PBE run on AgCu2In (No. 123) finished: DOS near EF (about ±0.4 eV) = 0.287 states/eV per atom
LDA run on TaS2, two-dimensional (2D) nanosheet, 2L, parallel, top-layer S over bottom-layer Ta finished: DOS near EF (about ±0.2 eV) = 0.496 states/eV per atom, interlayer binding energy Eb of the two sheets = 0.244 J m-2
WC run on GaAlBi2 (P3m1) finished: DOS near EF (about ±0.4 eV) = 0.088 states/eV per atom
RPBE run on ZrSnSe2S2 (P3m1), 2 + 2 superlattice finished: theoretical electronic band gap = 0.61 eV
vdW-DF run on MoSeTe, sheet, two layers, parallel, Te over Se (remark: doubtful) finished: VBM depth below vacuum = 5.73 eV
PET-MAD-S 1.6 (machine-learned potential) run on Ca3La3Pb2 (No. 166), superlattice, 1/1 stacking finished: volume per atom = 32.7 Å3/atom
PBE run on Sc2PBi (No. 166) finished: enthalpy of formation = -1.11 eV per atom
HSE06@PBE run on GaS, two-dimensional (2D) nanosheet, 2L, parallel, top-layer S over bottom-layer Ga finished: CBM depth below vacuum = 3.57 eV
PBEsol run on MnCdSn2N2P2 (No. 156), superlattice, 2/2 stacking finished: volume per atom = 18.1 Å3/atom
PBEsol run on GaAlAsP (No. 6), superlattice, 3/3 stacking finished: average distance between As and its 4 nearest neighbours = 2.441 Å, average distance between P and its 4 nearest neighbours = 2.375 Å
PBEsol run on DyIr3B2 (No. 191) finished: enthalpy of formation = -0.68 eV per atom
PBE run on wurtzite AlAs (remark: doubtful) finished: electron band mass = 0.19 mₑ [observed: AlAs (F-43m): electron mass 0.35 m_e (density-of-states, approximate)]
HSE06@PBE run on In3GaTe2SeS (No. 156), superlattice, 2/2 stacking (remark: doubtful: a single step from semilocal orbitals may not be sound here) finished: theoretical electronic band gap = 0.54 eV
PBEsol run on ordered Hf0.5Ti0.5Si (No. 65) finished: enthalpy of formation = -0.55 eV per atom
r2SCAN run on CsSnIClBr (No. 47), superlattice, 3/3 stacking (remark: doubtful: the k-mesh, or the interpolation on it, may be too coarse) finished: volume per atom = 40.8 Å3/atom
LDA run on PtO2, sheet finished: CBM depth below vacuum = 5.28 eV
MACE-MPA-0 (machine-learned potential) run on Al2Ga2N2PAs (No. 6), superlattice, 3/3 stacking finished: volume per atom = 16.0 Å3/atom
SCAN run on AlAg (No. 129) finished: DOS near EF (about ±0.4 eV) = 0.234 states/eV per atom
r2SCAN run on SiC3 (No. 115) finished: enthalpy of formation = 0.41 eV per atom
vdW-DF-cx run on HfZrTi2N2 (No. 4), superlattice, 2/2 stacking finished: theoretical electronic band gap = 0.00 eV
HSE06@PBE run on CuAu-ordered Ga2PAs (P-4m2) finished: theoretical electronic band gap = 1.85 eV [observed: GaP0.5As0.5 (alloy, F-43m): band gap 2.05 eV]
PBEsol run on Cs2MgCdBr6 (No. 187), superlattice, 2/2 stacking (remark: doubtful) finished: mh* (harmonic average over directions) = 1.187 mₑ
PBEsol run on ordered Cd0.25Mg0.75S (No. 8) finished: electron band mass = 0.23 mₑ
PBE run on SrPdPt (No. 115), superlattice, 2/2 stacking finished: DOS near EF (about ±0.4 eV) = 0.537 states/eV per atom